Simulation summary

Calculations on an O vacancy holding two H (charge +1; as two H on metals; the missing O was bonded to 1 Ga and 2 Zn; nearest metals Zn at 1.7 Å, Zn at 2.6 Å, Ga at 3.5 Å, Zn at 3.5 Å and Zn at 3.5 Å) in amorphous InGaZnO4 with r2SCAN meta-GGA (remark: not checked against measurements; a learned potential made the glass; this form is never the stable one in HSE06) yield a standard deviation of the full EPR spectrum due to In, Ga and H hyperfine splittings of 15.5 mT, an RMS field spread σB of the whole In, Ga and H EPR hyperfine pattern about its center of gravity (largest single-nucleus contribution excluded) of 8.7 mT and a spin-density participation ratio normalised to a cell of about 170 atoms of 0.037.
Calculations on a surface Cu atom (bonded to 9 Cu, and to Hf of the adsorbate; 0.3 Å below the adsorbate-free surface's top heavy atom) beside intact adsorbed HfBr4 on bare Cu(111) (coverage 1.14 per nm²) with RPBE ΔSCF on r2SCAN+rVV10 geometries (remark: its lab check passed, but had no case like this) yield a Cu 2p3/2 core-level binding energy (CLBE, Fermi-level reference, aligned to one measured peak) of 933.35 eV and a Cu 2p3/2 core-level shift with respect to the substrate line of 0.54 eV.
With ωB97X-D3(BJ), we obtain for gaseous LuMe (name: methyllutetium) a zero-point energy correction of 0.881 eV, a lowest harmonic vibrational wavenumber of 295 cm^-1 and a maximum harmonic wavenumber ν̃_max of 3070 cm^-1.
With r2SCAN ΔSCF, we obtain for As on N's site next to P on N's site in wurtzite GaN (space group P63mc) (charge 0, atom: As with 4 Ga at 2.24 to 2.27 Å, part of the defect) (remark: such values missed their lab check) a ΔEB(As 3d) relative to As_Ga (q = +2) of -5.09 eV, an initial-state term of ΔEB(As 3d) (reference: As on the Ga site, defect charge +2) of -5.14 eV and a core-hole screening contribution to the As 3d binding-energy shift with respect to substitutional As_Ga with charge +2 of 0.05 eV.
Calculations on the reaction Cl(surface) + HF(g) → F(surface) + HCl(g) on Si0.5Ge0.5(100)(2×1) with one Cl per dimer atom, after Cl-to-F exchange of 0.8 Cl/nm² (simulation cell with a 1.23 nm² cross-section parallel to the surface) with rev-vdW-DF2//r2SCAN+rVV10 (remark: r2SCAN+rVV10 missed its lab check on metals; one random arrangement of the alloy) yield an average ΔE of reaction over the coverage range from zero to the present coverage of -0.13 eV.
With HSE06 on r2SCAN+rVV10 geometries, we obtain for antipolar o-ZrO2 (Pbca) with 3.12% of cation sites occupied by Lu and 3.12% by Nb (stress-free, Zr30LuNbO64 SQS supercell, one configuration) (remark: not checked against measurements) a ΔE_HOMO relative to the polar Pca2_1 phase, aligned at the anions of -0.13 eV and a CBO with respect to the polar Pca21 phase, aligned at the anions of -0.06 eV.
With r2SCAN+rVV10, we obtain for a shorted capacitor of tetragonal (P4mm) KNbO3 (001) between TiC(001) electrodes (16 cation planes thick, ending in NbO2 below and KO above, rock-salt TiC strained to fit the film, abrupt single-domain model, polarized toward the top interface, planes counted from the interface that the polarization points away from) (remark: not checked against measurements; the electrode is strained by up to 8.1%) a LDOS at EF (cation plane 7) of 0.029 per eV per cation, a LDOS at EF (cation plane 8) of 0.00099 per eV per cation, a LDOS at EF (cation plane 9) of 0.11 per eV per cation, a LDOS at EF (cation plane 10) of 0.0029 per eV per cation, a LDOS at EF (cation plane 11) of 0.28 per eV per cation and a LDOS at EF (cation plane 12) of 0.0056 per eV per cation.
Calculations on an O atom (bonded to 3 In and 1 Ga; 3.91 Å from the defect) at an O vacancy holding one H (charge -1; as H on metal; the missing O was bonded to 3 In and 1 Ga; nearest metals Ga at 2.0 Å, In at 2.3 Å, In at 2.3 Å, In at 2.8 Å and Zn at 3.5 Å) in amorphous In-Ga-Zn oxide (In:Ga:Zn = 3:2:1) with r2SCAN meta-GGA (remark: such values missed their lab check; a learned potential made the glass; it may ionize in a larger cell; metals trap two of the electrons, and in HSE06 such forms are almost never as stable as charge +1; includes a lasting rearrangement of the glass; the sign means little, as η is near 1) yield a ¹⁷O quadrupolar coupling constant C_Q of 1.34 MHz and a quadrupolar asymmetry parameter ηQ of 0.95.
Calculations on 3C-SiC (space group F-43m) doped with 1.8×10²¹ cm⁻³ N occupying 3.7% of the C sites (periodic neutral impurities, r2SCAN lattice of the undoped host, spin-orbit coupling neglected) with TASK on r2SCAN geometries (remark: the same calculation in HSE06 missed its lab check) yield a calculated change in Eg with doping (host-like valence edge to host-like conduction edge) of -0.035 eV.
With scalar-relativistic ωB97M-V, we obtain for the Ga–Sb pair (neutral atoms, isolated) (lowest state found, impact parameter b = 0, vs. Ecm) (remark: not checked against measurements) a r_min at 1000 eV of 0.644 Å and a r_min at 3000 eV of 0.4609 Å.
Calculations on one V atom on a substrate-free 1T-SnS2 single layer with an isolated S vacancy in the upper atomic plane of S (relaxed adsorption geometry, approach from above, periodic sheet of 47 atoms) with r2SCAN+rVV10 yield an energy of the highest occupied state referenced to the atom-side vacuum level of -6.20 eV and a lowest unoccupied level relative to vacuum on the atom side of -5.20 eV.
With transition-state theory on optB88-vdW//r2SCAN+rVV10, we obtain for the reaction Ru(tmm)(CO)3 → Ru(tmm)(CO)2* + CO* (Ru(tmm)(CO)3 = tricarbonyl(trimethylenemethane)ruthenium) at a full inhibitor layer of ethanol (bound by EtOH → C2H5O* + ½ H2; 6.7 per nm²) on bare TiN(100) (1.78 nm² cell, gas at 10 Pa) (remark: not checked against measurements; its electronic state is in doubt; the product can fall back, so it assumes a further step that takes 1 s; with estimated vibrations) a log10 of the site-normalized net reaction rate in s⁻¹ at 150 °C, with competing channels neglected of -24.3, a log10 of the site-normalized net reaction rate in s⁻¹ at 250 °C, with competing channels neglected of -20.9 and a log10 of the site-normalized net reaction rate in s⁻¹ at 350 °C, with competing channels neglected of -19.6.